MS-PBEl predicts that substitutional Al on the Si site ($\mathrm{Al_{Si}}$) in tetragonal Y$_3$Si$_2$ in P4/mbm (Al doping level: 25%) has a density of states within about 0.4 eV of the Fermi level of 0.789 states/eV per atom. HSE06 predicts that Ge substituting for In (6-fold site) in Ni2AgIn in P-3m1 (1 in 9) has a density of states within about 0.4 eV of the Fermi level of 0.410 states/eV per atom. mBEEF predicts that hexagonal Ni$_3$Nb in P6$_3$/mmc has a density of states within about 0.4 eV of the Fermi level of 0.544 states/eV per atom. r2SCAN predicts that tetragonal AlGaTi in I4$_1$/amd has a density of states within about 0.4 eV of the Fermi level of 0.411 states/eV per atom. r2SCAN gives Li substituting for Nb in Nb3Au in Pm-3n (1 in 24) a density of states within about 0.4 eV of the Fermi level of 1.014 states/eV per atom. N12 gives substitutional Ga on the Hf site ($\mathrm{Ga_{Hf}}$) in trigonal HfB$_2$ in P-3m1 (1/18 substitution) (remark: doubtful: the k-mesh, or the interpolation on it, may be too coarse) a density of states within about 0.4 eV of the Fermi level of 0.085 states/eV per atom. v2-sregTM predicts that Si substituting for Al (site 2 of 2) in NbPt12Al3 in P4/mmm (1 in 6) has a density of states within about 0.4 eV of the Fermi level of 0.456 states/eV per atom. optB86b-vdW predicts that orthorhombic Al$_4$NiRh$_2$Ru in Amm2 has a density of states within about 0.4 eV of the Fermi level of 0.310 states/eV per atom. PBEsol predicts that a neutral Si vacancy in Y4SiSe3 in I4/mmm (32-atom cell) has a density of states within about 0.4 eV of the Fermi level of 0.406 states/eV per atom. HSE06 gives a neutral As monovacancy ($\mathrm{V_{As}}$) in trigonal NbZrCAs in P-3m1 (simulation box of 32 atoms) a density of states within about 0.4 eV of the Fermi level of 0.250 states/eV per atom. HSE12 gives substitutional Mg on the Sn site ($\mathrm{Mg_{Sn}}$) in tetragonal SnNi$_2$BaSb in P4/nmm (Mg doping level: 25%) a density of states within about 0.4 eV of the Fermi level of 0.449 states/eV per atom. EV93 predicts that a neutral Be vacancy (10-fold site) in Be17Hf2 in R-3m (38-atom cell) has a density of states within about 0.4 eV of the Fermi level of 0.181 states/eV per atom. LDA gives substitutional Mo on the Pd site ($\mathrm{Mo_{Pd}}$) in L12 Cu$_3$Pd (Mo doping level: 25%) a density of states within about 0.4 eV of the Fermi level of 0.630 states/eV per atom. r2SCAN+SOC gives AuCu2 in P63/mmc a density of states within about 0.4 eV of the Fermi level of 0.309 states/eV per atom. optB88-vdW predicts that a neutral Rh monovacancy ($\mathrm{V_{Rh}}$) in rhombohedral Rh$_3$Ti$_4$ in R-3 (simulation box of 28 atoms) has a density of states within about 0.4 eV of the Fermi level of 1.046 states/eV per atom. HSE06 gives substitutional Si on the Ga site ($\mathrm{Si_{Ga}}$) (next to 12 Ga) in cubic Ga$_7$Ag in Fm-3m (1/28 substitution) (remark: doubtful) a density of states within about 0.4 eV of the Fermi level of 0.363 states/eV per atom. r2SCAN gives substitutional Bi on the Hf site ($\mathrm{Bi_{Hf}}$) in rhombohedral MoNb$_4$HfN$_6$ in R3 (1/4 substitution) a density of states within about 0.4 eV of the Fermi level of 0.203 states/eV per atom. r2SCAN+rVV10 predicts that substitutional Cu on the Pd site ($\mathrm{Cu_{Pd}}$) (site 4 of 4) in tetragonal In$_2$Pd$_9$Y in P4/mmm (1/18 substitution) has a density of states within about 0.4 eV of the Fermi level of 0.548 states/eV per atom. r2SCAN+rVV10 predicts that substitutional Cd on the Al site ($\mathrm{Cd_{Al}}$) (next to 4 Pt) in tetragonal Al$_3$CuPt$_2$ in P-4m2 (1/12 substitution) has a density of states within about 0.4 eV of the Fermi level of 0.368 states/eV per atom. PBEsol gives a neutral B interstitial in Pt7Cu2 in P-31m (27-atom cell) a density of states within about 0.4 eV of the Fermi level of 0.938 states/eV per atom. PBEsol gives tetragonal VTiN$_2$ in P4/mmm a density of states within about 0.4 eV of the Fermi level of 0.646 states/eV per atom, a shear modulus (Hill average) of 185.0 GPa, a Young's modulus (Hill average) of 465.2 GPa, an energy of mixing from TiN and VN in the Fm-3m structure of 9.568 meV/atom, a Poisson's ratio (Hill average) of 0.258 and a longitudinal speed of sound in a polycrystal of 9.774 km/s. vdW-DF predicts that a neutral Ti monovacancy ($\mathrm{V_{Ti}}$) in tetragonal Al$_6$TiSc in P4/mmm (simulation box of 64 atoms) has a density of states within about 0.4 eV of the Fermi level of 0.387 states/eV per atom. OFR2 predicts that a neutral La monovacancy ($\mathrm{V_{La}}$) in tetragonal Pd$_9$ZrLa$_2$ in P4/mmm (simulation box of 24 atoms) has a density of states within about 0.4 eV of the Fermi level of 0.536 states/eV per atom. vdW-DF-C09 predicts that a neutral S vacancy (4-fold site) in Sc2HfS4 in Cmmm (28-atom cell) has a density of states within about 0.4 eV of the Fermi level of 0.445 states/eV per atom.